baddeleyite-type hafnium(IV) oxide, Zr atom occupying a Hf lattice site next to an Y atom occupying a Hf lattice site | r2SCAN | binding energy E_b (Y_Hf⁻ + Zr_Hf⁰ → (Y_Hf-Zr_Hf)⁻, positive means attraction) 0.01 eV